Computed values

crystal & space group & system & functional & result & expt. \\
\hline
Al₂AsP (010) & Pmc2₁ & 6.8 Å slab & PBEsol & surface formation energy 0.73 J/m^2 & - \\
In₂Ga₂SSe₃ & P3m1 & Cl dopant on a S site (Cl_S), 1 out of 4 & PBE+D3(BJ) & energy of substitution 0.62 eV & - \\
TiVO₄ (010) & Cmmm & 6.6 Å slab & r2SCAN & maximum site-projected spin moment 1.085 μ_B & - \\
ZrTi₂N₃ & Immm & - & PBEsol & electronic DOS in a window of about ±0.2 eV centered on the Fermi energy 0.400 states/eV per atom & - \\
alpha-Zr & P63/mmc & (11-20) surface, 4.8 Å film & PBEsol & electronic DOS in a window of about ±0.4 eV centered on the Fermi energy 1.662 states/eV per atom & - \\
SnSi2Ge3 & I-4m2 & (100) surface, 6.1 Å film, hydrogen-capped & HSE06@PBE & calculated minimum direct energy gap 1.675 eV & - \\
Ta₂O₅ (010) & Cmmm & 6.5 Å slab & HSE03 & calculated band gap Eg 3.15 eV & Ta2O5 (phase not stated): band gap = 4.0 eV (n-type) \\
wurtzite AlN & P6₃mc & neutral missing Al atom (V_Al), 36-atom supercell, Al-rich conditions & LDA & E_form 10.21 eV & - \\